Crystal; Space group; System; Functional; Volume per atom [A^3/atom]
tantalum niobium silicide TaNb2Si2; P4/mbm, no. 127; -; PBEsol; 15.5
yttrium silicide YSi3; Cmcm, no. 63; -; MACE-MPA-0 (machine-learned potential); 19.0
Cu3FeSe2S2; Cmm2, no. 35; m/n superlattice, m = 1, n = 1; r²SCAN; 20.0
CuPdAu2Ni2Sn4; P3m1, no. 156; m/n superlattice, m = 2, n = 2; PET-OMat-S (machine-learned potential); 18.5
Ni4SnBiSb2; Pmm2; 1 + 1 superlattice; PET-OMat-S (machine-learned potential); 17.5
MoMnFeGa; F-43m; -; MACE-MPA-0 (machine-learned potential); 13.1
NbSeS; R3m, no. 160; m/n superlattice, m = 1, n = 1; rev-vdW-DF2; 20.8
hafnium zirconium iron selenide Hf3Zr3FeSe2; P31m, no. 157; m/n superlattice, m = 2, n = 2; r²SCAN; 19.0